{"compound": "wurtzite CdO", "space_group": "P63mc", "system": "started as Cmc21", "method": "LDA", "remark": "doubtful: it includes the strain energy of another functional's geometry", "energy relative to the wurtzite structure [meV/atom]": -0.020}
{"compound": "BeS", "space_group": "P-3m1, No. 164", "method": "HSE03", "remark": "doubtful: it includes the strain energy of another functional's geometry", "energy relative to the wurtzite structure [meV/atom]": 109.7}
{"compound": "AlN", "space_group": "R3m", "method": "MEAM (force field)", "energy relative to the wurtzite structure [meV/atom]": 18.39}
{"compound": "rocksalt GaN", "space_group": "Fm-3m, No. 225", "method": "LDA", "remark": "doubtful: it includes the strain energy of another functional's geometry", "energy relative to the wurtzite structure [meV/atom]": 437.5}